{"compound": "CuTa4S8", "space_group": "F-43m, No. 216", "method": "r²SCAN", "theoretical band-gap energy (incl. SOC) [eV]": 0.00}